First-principles data

1. C26H20N2O4Se4 (space group C2/c), on the lattice of C26H20N2O4S4: rVV10 mean NN distance 1.233 Å, Se-site bond length averaged over the 2 nearest neighbours 1.899 Å
2. NNa3O3Se (space group R3c), lattice parameters set to Ag3NO3Se values: DFT-PBEsol mean NN distance 1.937 Å, Na-site bond length averaged over the 2 nearest neighbours 2.344 Å